Simulation summary

At the r2SCAN level, the (010) surface of La3Ni4Si2 (C2/m) (6.0 Å film) shows a density of states N(E) averaged over approximately E_F ± 0.2 eV of 0.913 states/eV per atom.
According to vdW-DF2, the (0001) surface of Ti4Ir2Co (R-3m) (13.8 Å film) has a density of states N(E) averaged over approximately E_F ± 0.2 eV of 0.868 states/eV per atom, a spin polarization near E_F of 32.59 % and a largest local spin magnetic moment μ_spin of 0.796 μB.
According to r2SCAN, an orthorhombic Sc3GeTe2(001) slab (#70) (12.0 Å film) has a density of states N(E) averaged over approximately E_F ± 0.2 eV of 0.604 states/eV per atom.
According to BEEF-vdW, a cubic VMnFeGa(110) slab (#216) (4.0 Å film) (remark: doubtful) has a density of states N(E) averaged over approximately E_F ± 0.2 eV of 0.825 states/eV per atom, a spin polarization near E_F of -23.22 % and a largest local spin magnetic moment μ_spin of 3.281 μB.
When CoPd3 (phase not stated) is measured, the ordered moment is 2 μB (for Co, neutron diffraction). According to HSE06, tetragonal CoPd3 (#139) has a density of states N(E) averaged over approximately E_F ± 0.2 eV of 0.443 states/eV per atom, a spin polarization near E_F of -45.74 % and a largest local spin magnetic moment μ_spin of 2.623 μB.
According to HSE06, hexagonal VSn (#191) has a density of states N(E) averaged over approximately E_F ± 0.2 eV of 0.471 states/eV per atom.
At the rMS-RPBEl level, the (110) surface of ZrBi (P4/nmm) (11.2 Å film) shows a density of states N(E) averaged over approximately E_F ± 0.2 eV of 0.539 states/eV per atom.
According to LDA, a tetragonal Sc2Cu2Sn(100) slab (#127) (7.1 Å film) (remark: doubtful) has a density of states N(E) averaged over approximately E_F ± 0.2 eV of 0.794 states/eV per atom.
According to PBEsol, a tetragonal AlSnS2(100) slab (#140) (15.6 Å film) has a density of states N(E) averaged over approximately E_F ± 0.2 eV of 0.253 states/eV per atom.
At the PBEsol level, a (001) film of Sc2NiAl4Si2 (about 9 Å thick (on the ordered crystal's own axes), with Mg for the outermost Sc) (remark: doubtful) shows a density of states N(E) averaged over approximately E_F ± 0.2 eV of 0.271 states/eV per atom.
At the r2SCAN level, a (100) film of Ta5Ga3 (about 10 Å thick, with Ge for the outermost Ga) shows a density of states N(E) averaged over approximately E_F ± 0.2 eV of 0.647 states/eV per atom.
At the TM level, a (110) film of HgSb2 (about 10 Å thick, with Bi for the outermost Sb) shows a density of states N(E) averaged over approximately E_F ± 0.2 eV of 0.589 states/eV per atom.